Calculated properties

Formula; Symmetry; System; Functional; Remark; Result
alpha-LiAlO2; R-3m; +1.5% biaxial strain in the (0001) plane; DFT-PBEsol; -; "harmonic average of the effective mass of holes over crystal directions 1.753 m_e; strain energy per atom 5.020 meV/atom; average in-plane normal stress (+ tensile, − compressive) 6.972 GPa"
ZrWO5; Pmn21; -; DFT-PBE; doubtful; harmonic average of the effective mass of holes over crystal directions 2.786 m_e